Calculated properties

AlAs (F-43m), recoiling Al atom, bonded to 4 As, 144-atom cell at 0 K, kicked about 3° off [111], 3° from pointing at a bonded neighbour, on a line that passes 0.1 Å from the As atom 2.5 Å ahead by r2SCAN molecular dynamics (remark: not checked against measurements; from the kinematics of one head-on collision with a free atom) => minimum Xe ion energy to give the threshold recoil (for any lasting damage) 41.9 eV, minimum electron energy to give the threshold recoil (for any lasting damage) 237 keV
4H-silicon carbide (P6$_{3}$mc), oxygen interstitial defect complexed with scandium at the silicon position, 4H polytype, charge 0, spin 1/2, on the quasi-cubic site of Si, about Cs symmetry, nucleus: Sc with 1 O at 2.03 Å and 5 C at 2.08 to 2.77 Å, part of the defect, 2.42 Å from the atom with the most spin by r2SCAN on HSE06 geometries (remark: not checked against measurements) => quadrupole coupling eQVzz/h of ⁴⁵Sc -39.3 MHz
amorphous In-Ga-O with In:Ga = 1:2, O atom (neighbours Ga at 1.86 Å (which has 4 O), Ga at 1.88 Å (4 O), Ga at 1.96 Å (5 O); 2.95 Å from the defect) at an O vacancy holding one H (charge -1; as H on metal; the missing O was bonded to 3 Ga; nearest metals Ga at 1.9 Å, Ga at 2.1 Å, Ga at 2.4 Å, Ga at 2.7 Å and Ga at 3.4 Å) by HSE06 ΔSCF on r2SCAN geometries (remark: not checked against measurements; a learned potential made the glass; it may ionize in a larger cell; metals trap two of the electrons, and in HSE06 such forms are almost never as stable as charge +1; without the cell's charged background, about 0.2 eV higher per unit of positive charge) => core-level O 1s binding-energy shift (relative to its element's mean in the defect-free film) 0.69 eV
product complex of the gas-phase protolysis Ni(CH2CHCH2)Cp + CH3CH(CH3)OH → Ni(CH3CH(CH3)O)Cp + CH3CHCH2, spin singlet by ωB97M-V//ωB97X-D3(BJ) (remark: not checked against measurements) => enthalpy at 298 K relative to the separated reactants -5.7 kJ/mol
wurtzite GaN with Mg on 6.25% of the cation sites and W on 2.08% of the cation sites, stress-free, one quasi-random Ga44Mg3WN48 cell, uniform polarization reversal through the layered hexagonal structure by r2SCAN+rVV10 => volume per cation site (at the transition state) 22.31 Å³, c/a ratio (at the transition state) 1.406, calculated band gap (at the transition state) 1.65 eV
H interstitial in amorphous In-Sn-O (In:Sn = 5:1), structure 6, 155 atoms per cell, E$_{F}$ = E$_{C}$, μ = ½E(H$_{2}$) by HISS (remark: a learned potential made the glass; the activation energy is too high, to judge by measurements on In-Ga-Zn oxides) => lowest formation energy plus long-range migration barrier (charge +1) 0.03 eV
OsAl (Pm$\bar{3}$m), nickel at the osmium position by PBEsol on r2SCAN geometries (remark: not checked against measurements) => solution energy (against bulk Ni and bulk Os) -0.59 eV
amorphous In-Ga-Zn oxide (In:Ga:Zn = 2:1:3), O atom (of those within 4 Å) whose 1s level changes most at an O vacancy (charge +2) by r2SCAN with half a core hole (remark: such values missed their lab check; a learned potential made the glass; some sites include a lasting rearrangement of the glass) => onset of the O K-edge absorption (where the cross-section reaches 0.25 Mb, with 1 eV broadening, calibrated to ZnO's measured peak, mean over 30 sites) 531.50 eV, onset of the O K-edge absorption (where the cross-section reaches 0.25 Mb, with 1 eV broadening, calibrated to ZnO's measured peak, lowest of 30 sites) 530.84 eV, onset of the O K-edge absorption (where the cross-section reaches 0.25 Mb, with 1 eV broadening, calibrated to ZnO's measured peak, highest of 30 sites) 532.65 eV, scatter (1σ) of the onset of the O K-edge absorption (over 30 sites) 0.47 eV, onset of the O K-edge absorption (where the cross-section reaches 0.25 Mb, with 1 eV broadening, calibrated to ZnO's measured peak, mean over the 3 sites where it's bonded to 3 In and 1 Zn) 531.32 eV, onset of the O K-edge absorption (where the cross-section reaches 0.25 Mb, with 1 eV broadening, calibrated to ZnO's measured peak, mean over the 5 sites where it's bonded to 1 In, 1 Ga and 2 Zn) 531.69 eV
amorphous In-Ga-O with In:Ga = 3:1, O atom (bonded to 4 In; 2.81 Å from the defect) at interstitial H (charge +1; as a hydroxyl; nearest metals Ga at 2.4 Å, In at 2.6 Å, In at 2.7 Å, In at 2.8 Å and In at 3.1 Å) by r²SCAN (remark: not checked against measurements; a learned potential made the glass; without the cell's charged background, about 0.2 eV higher per unit of positive charge; with the core hole its sign may differ) => initial-state O 1s binding-energy shift (relative to its element's mean in the defect-free film) -0.12 eV, initial-state O 1s binding-energy shift (relative to the same atom without the defect) 0.02 eV
Si–Si oxidation by ClO⁻(aq) in silicon modeled as the SiF$_{3}$-SiH$_{3}$ cluster, 3 additional explicit water molecules, 1 M etchant, stepwise oxidation by ωB97M-V/C-PCM//B3LYP-D4 (remark: this method missed its lab check; only the oxidant's O transfer was searched, and its Cl transfer may be much faster) => Gibbs energy barrier at 25 °C (largest rise from the reactants or any minimum reached first) 61.3 kJ/mol, log10 of the Eyring rate per bond in s⁻¹ (25 °C, 1 mol/L of etchant) 2.1
amorphous Ga-Zn oxide (Ga:Zn = 5:1), O atom (neighbours Ga at 1.88 Å (which has 3 O), Ga at 1.91 Å (4 O), Ga at 2.04 Å (4 O); 2.8 Å from the defect) at an O vacancy holding one H (charge 0; as H on metal; the missing O was bonded to 2 Ga and 1 Zn; nearest metals Ga at 1.8 Å, Zn at 2.0 Å, Ga at 2.2 Å, Ga at 2.6 Å and Ga at 2.8 Å) by r²SCAN (remark: a learned potential made the glass; it may ionize in a larger cell; this form is never the stable one in HSE06) => net s spin on the atom (in its PAW sphere) 0.014 electrons, net p spin on the atom (in its PAW sphere) 0.066 electrons
bare Pt(111) substrate, ordered monolayer of the phosphonic acid C6H7O3P (R-PO(OH)2 → RPO3* + H2, R = phenyl), 5 molecules per square nanometre, with 2 in the computational cell by rev-vdW-DF2 (remark: this kind of calculation missed its lab check) => monolayer thickness (from the uncoated surface's top atom to the molecules', not counting H) 7.1 Å
reconstructed clean monoclinic HfO$_{2}$(001) after O → 2 F replacement at a density of 11.4 per nm², recoil ejection of HfF from the surface, Hf at z$_{top}$ − 1.41 Å (z$_{top}$ = highest atom), HfF kicked as one unit along the outward normal with its shared ligands, bonded to the surface via 3 Hf-O, 3 Hf-F and 1 F-Hf, A = 1.06 nm², T = 0 K by PBEsol on r2SCAN geometries (remark: not checked against measurements) => frozen-atom removal energy (to take neutral HfF far away with every atom frozen) 22.45 eV
TiSi (titanium monosilicide) (Pnma), lithium at the silicon position by optB86b-vdW on r2SCAN geometries (remark: not checked against measurements) => solution energy (against bulk Li and bulk Si) 2.13 eV
antipolar orthorhombic Pbca HfO$_{2}$ with cation fractions of 12.5% yttrium and 6.25% tungsten, fully relaxed Hf$_{26}$Y$_{4}$W$_{2}$O$_{64}$ supercell, one special quasi-random structure by r2SCAN+rVV10 => effective coordination number of O 3.3, mean bond length of O 2.123 Å
amorphous-phase Ga$_{2}$O$_{3}$, O atom (bonded to 3 Ga; 3.91 Å from the defect) at interstitial H (charge -1; as a hydroxyl; nearest metals Ga at 2.4 Å, Ga at 2.6 Å, Ga at 3.0 Å, Ga at 3.4 Å and Ga at 3.4 Å) by r²SCAN (remark: such values missed their lab check; a learned potential made the glass; metals trap two of the electrons; includes a lasting rearrangement of the glass) => quadrupole coupling C_Q of ¹⁷O 5.31 MHz, field-gradient asymmetry η 0.14
amorphous In-Ga-Zn oxide (In:Ga:Zn = 3:1:1), In atom (bonded to 5 O and 1 H; to 5 O without the defect; 1.87 Å from the defect) at interstitial H (charge -1; as H on metal; nearest metals Zn at 1.6 Å, In at 1.9 Å, In at 2.3 Å, Zn at 3.0 Å and Zn at 3.5 Å) by HSE06 on r2SCAN geometries (remark: such values missed their lab check, which had only other elements; a learned potential made the glass; usually not the lowest form at this charge) => quadrupole coupling C_Q of ¹¹⁵In -121 MHz
gaseous FeF(CO)4, name: tetracarbonylfluoroiron by binary-encounter-Bethe (BEB) theory on G0W0 levels//ωB97X-D3(BJ) (remark: not checked against measurements) => total electron-impact ionization cross section at 10 eV 0.171 Å², total electron-impact ionization cross section at 12 eV 0.556 Å², total electron-impact ionization cross section at 15 eV 1.40 Å², total electron-impact ionization cross section at 20 eV 3.87 Å², total electron-impact ionization cross section at 30 eV 8.99 Å², total electron-impact ionization cross section at 50 eV 14.2 Å²
bimolecular oxidative-addition reaction between Mo(CH$_{2}$CHCHCH$_{2}$)$_{2}$(g) and SiH$_{4}$(g) producing MoH(CH$_{2}$CHCHCH$_{2}$)$_{2}$(SiH$_{3}$)(g) by ωB97M-V//ωB97X-D3(BJ) (remark: this method missed its lab check on activation energies; a lower saddle may exist; part of the path wasn't followed, so the barrier may be higher) => transition-state enthalpy at 298 K (relative to the separated reactants, triplet path) -18.7 kJ/mol
As dangling bond with mixed Al/Ga/In back bonds (one of each) near the As-terminated In$_{0.5}$Ga$_{0.5}$As(001)/Al$_{2}$O$_{3}$ interface, 1.0 Å into the In0.5Ga0.5As from interface 2, the lower As-terminated (001) face of In0.5Ga0.5As against Al2O3, total charge 0, reaction: As-H + NH3 → As-NH2 + H2 by r2SCAN + transition-state theory with a kT/h prefactor (remark: one path at one site in one model; not checked against measurements) => log10 of the zero-point-corrected forward rate per second (at 125 °C) -15.3, log10 of the zero-point-corrected forward rate per second (at 400 °C) -3.5, log10 of the zero-point-corrected reverse rate per second (at 125 °C) 0.3, log10 of the zero-point-corrected reverse rate per second (at 400 °C) 5.7
Ga-site-doped GaAs (F-43m) with 6.9×10²⁰ Hg atoms per cm³ (3.12% of that sublattice), periodic dopants in charge state q = 0, undoped lattice parameters from r2SCAN, w/o SOC by HSE06 on r2SCAN geometries (remark: this method missed its lab check) => rise of the absorption edge (undoped host with as many holes in rigid bands) 0.437 eV, optical effective mass (undoped host with as many holes in rigid bands) 0.403 m_e, unscreened plasma energy (undoped host with as many holes in rigid bands) 1.53 eV
fluorinated MgO(111), with 13.1 bridging F per nm², after adsorbing 4.4 HF per nm², 0.92 nm² cell by rev-vdW-DF2//r2SCAN+rVV10 (remark: a rebuilt layer, which a real surface needn't reach) => shift of the vacuum level from the unmodified surface (against the potential deep in the slab) -0.90 eV
reaction N2H4* → 2 NH2* on Rh(111) precovered with 1.9 (MeCp) per nm², cell cross-section 1.57 nm^2 by harmonic transition-state theory on RPBE//rev-vdW-DF2 (remark: any barrier to entering the layer is left out) => log10 of the reaction probability per collision from the gas (300 °C, if the layer doesn't block it) -6.5
TaB$_{2}$ (tantalum diboride) (P6/mmm), nickel diffusion by exchange with a vacancy, substitutional on the Ta site, paired with V_Ta by RPBE on r2SCAN geometries (remark: not checked against measurements; activation energies built on it missed their lab check) => migration barrier (within the (001) plane) 4.67 eV, upper bound on the migration barrier (in all three dimensions) 7.34 eV, top of the highest hop in which the guest moves (above the lowest guest-vacancy pair) 4.67 eV
the first intermediate in the aqueous cleavage of the Hf-O bond of Hf(OH)3-OHf(OH)3 (a cluster model of HfO2) by HF2⁻, 4 further explicit waters, etchant at 1 mol/L, a path on which the metal first binds the new group; at this point: with the bond whole and a new group other than water on the metal by ωB97M-V/SMD//B3LYP-D4 => Hf-O Wiberg bond order (bond to the leaving group) 0.50, intrinsic atomic orbital charge on the central Hf 1.78 e, intrinsic atomic orbital charge on the leaving O -0.82 e, Hf-F Wiberg bond order (new bond) 0.66
otherwise hydrogen-covered germanium (110) surface, reaction Si2H5* + H* → SiH2* + SiH4(g) (elimination from an adsorbed fragment; the group's SiH3 leaves with the other site's H) at two bonded surface atoms (Ge-Si2H5 and Ge-H), periodic surface cell, 1.36 nm² by transition-state theory on RPBE//r2SCAN+rVV10 (remark: not checked against measurements) => log10 of the rate constant of crossing the barrier in s⁻¹ (300 °C) -3.9, log10 of the rate constant of crossing the barrier in s⁻¹ (400 °C) -1.3, log10 of the rate constant of crossing the barrier in s⁻¹ (500 °C) 0.6
gas-phase reaction Nb(CH$_{3}$)$_{3}$Cl$_{2}$ + HI → Nb(CH$_{3}$)$_{3}$ClI + HCl by PW6B95-D3(BJ)//ωB97X-D3(BJ) (remark: the same calculation in ωB97M-V missed its lab check on transition metals' reaction enthalpies) => reaction enthalpy at 298 K 15.8 kJ/mol
monoclinic ZrO2 (P21/c), F on O's site next to interstitial F, charge +1, spin 1/2, on the O site with 3 Zr at a mean 2.09 Å, about C1 symmetry, nucleus: Zr with 6 O at 2.05 to 2.29 Å and 2 F at 2.25 to 2.30 Å, 2.29 Å from the atom with the most spin by DD-PBE0 on HSE06 geometries (remark: the isotropic part is numerically unsure by about 3 MHz; the isotropic part lacks core polarization) => isotropic ⁹¹Zr hyperfine coupling a 6.04 MHz
single Mn adatom on graphene under 1.5% of biaxial tension by r2SCAN+rVV10 (remark: this method missed its lab check on barriers) => hopping diffusion barrier in the easiest direction 0.127 eV
hydroxylated wurtzite ZnO(0001) surface with 5.6 OH per nm² in bridge sites, O atom (bonded to H and O, and to Zn of the surface; donating an H bond to O; one of 2 alike) of intact adsorbed H2O2, 0.92 nm⁻² coverage by r2SCAN+rVV10 (remark: the slab has an unscreened polarization field; at best metastable, as a reacted form is lower; a bond of the surface opens) => bond length O-H 1.12 Å, bond length O-O 1.47 Å, bond length O-Zn (to the surface) 2.09 Å, hydrogen-bond length from H to its acceptor (donated to O) 1.32 Å, height above the adsorbate-free surface's top heavy atom 0.7 Å
an O vacancy near the interface of GeO2 on Ge(110), 5.2 Å into the amorphous GeO2 from interface 1, at a site bonded to 2 Ge by r²SCAN (remark: one site in one model; the same calculation in HSE06 missed its lab check) => effective correlation energy U (charge +1) -1.28 eV
H interstitial near the interfaces of a ZrO$_{2}$/SiO$_{2}$/Si(001) gate stack, depth 2.0 Å into a-ZrO$_{2}$ from the second SiO$_{2}$–ZrO$_{2}$ interface (interface 3), q = +1: 1 O neighbours, q = -1: 2 Zr neighbours by HSE06 (remark: one site in one model; its depth differs with its charge) => net spin moment (charge state -1) 0.00 μB, length of the H atom's shortest bond, to Zr (charge state -1) 1.992 Å, intrinsic atomic orbital (IAO) charge of the H atom (charge state -1) -0.36 e